[PBEsol] HfTa3Se5O3 (Pmm2) (remark: doubtful: the cell and its end members may not have kept one structure): energy of mixing from HfTa3O8 and HfTa3Se8 in the Pmmm structure = 77.85 meV/atom
[LDA] HfTa3Se3O5 (Pmm2) (remark: doubtful: it includes the strain energy of another functional's geometry): energy of mixing from HfTa3O8 and HfTa3Se8 in the Pmmm structure = 103.5 meV/atom